When H$_3$O⁺-assisted cleavage of the Sn–N bond in Sn(OH)$_3$-NHSn(OH)$_3$ (a model cluster for the oxidized tin nitride surface) by HF in water (microsolvated by 3 additional H2O, c(preassociated etchant) = 1 mol/L, entering ligand first adds to the metal center) is calculated with PBE0-D3(BJ)/SMD//B3LYP-D4 (remark: this method missed its lab check; the metal has fewer neighbors than in many solids, so may react far more easily than its film; the metal may hold too few waters; ωB97M-V's barriers on metals are below measured ones; forms with a further bridge, which can be much lower, were left out), the Gibbs energy barrier at 25 °C (largest rise from the reactants or any minimum reached first) is 72.0 kJ/mol and the log10 of the Eyring rate per bond in s⁻¹ (25 °C, 1 mol/L of preassociated etchant) is 0.2.
We ran r²SCAN on a Ru self-interstitial in Ru$_2$Al$_3$ [I4/mmm] (remark: not checked against measurements; uses lower magnetic states in which it wasn't relaxed) and found that its effective formation energy (stoichiometric crystal at 300 °C) is 6.39 eV.
When TiO$_2$ in the rutile structure with Sc on 1 of the Ti sites and H on 1 of the interstitial sites in 16 formula units (lowest in energy of the configurations sampled, zero-stress P1 structure, undistorted rutile axes a ≤ b, monodomain at 0 K with strain held fixed) is calculated with r²SCAN+rVV10 with PBEsol's Born charges and ε∞ (remark: this method missed its lab check; the rutile cell can't hold a distortion that may lower it; functionals disagree on how polar it is; the cell is polar, so this may be a frozen ferroelectric's response; undoped rutile TiO2 comes out much too soft), the mean static permittivity is 208, the static permittivity along a is 143, the static permittivity along b is 164 and the static permittivity along c is 319.
When MoHO$_2$Br(a) → MoO$_2$Br(a) + H(a) on the Mo(110) facet is calculated with optB88-vdW//rev-vdW-DF2 (remark: this method puts whole depositions too far uphill), the reaction energy (each species adsorbed separately) is -0.19 eV.
We ran HSE06 on r²SCAN+rVV10 geometries on a freestanding (001)-oriented tetragonal ZrO$_2$ (P42/nmc) thin film with a thickness of 2 cation layers (each surface loses 2 O per 26 Å² cell and gains 2 F per O lost, hkl referred to a 3.6 × 3.6 × 5.2 Å cell) (remark: not checked against measurements) and found that its energy of the crystal that it was cut from relative to the bulk monoclinic (P21/c) phase is 95.3 meV per cation.
When Ru(CH2C(CH)CH2)(cymene) adsorbed on Ru(0001) (cymene: p-cymene) is calculated with rev-vdW-DF2, the shortest bond from adsorbate Ru to surface Ru is 2.62 Å, the shortest bond from adsorbate C to surface Ru is 2.07 Å, the longest Ru-C bond length within the adsorbate is 2.31 Å, the longest C-C bond length within the adsorbate is 1.54 Å and the C-H bond length within the adsorbate is 1.15 Å.
When a pseudomorphic Ta film on TiN(111), with the next N layer fully replaced by O is calculated with PBEsol (remark: the same calculation in r2SCAN+rVV10 missed its lab check on wetting; an idealized termination), the energy per atom to add monolayer 1 from the unstrained bulk metal (negative if it wets) is 1.44 eV, the energy per atom to add monolayer 2 from the unstrained bulk metal is -0.04 eV, the energy per atom to add monolayer 3 from the unstrained bulk metal is 0.08 eV, the change in surface energy from the first monolayer, against the bulk metal is 2.99 J/m² and the binding energy per atom of the first monolayer against free atoms (positive if bound) is 7.49 eV.
When the etch step (*O)3TiF + HF(g) + H2O(g) → (*O)2TiF2···*OH + H2O(g) (HF adding across the Ti-O back bond, with H2O as the proton's relay; Ti in place of the reacting Si atom) on single-silanol-terminated (101) surface of α-cristobalite SiO$_2$ with a hydroxyl density of 4.9 nm⁻² (cell area 1.63 nm²) is calculated with r²SCAN+rVV10, the highest occupied level of the slab (after the step, with any gaseous product gone, relative to vacuum) is -8.34 eV, the lowest unoccupied level of the slab (after the step, with any gaseous product gone, relative to vacuum) is -3.97 eV and the change in the cell's outward dipole (after the step, with any gaseous product gone, from the surface before the step) is -0.20 e Å.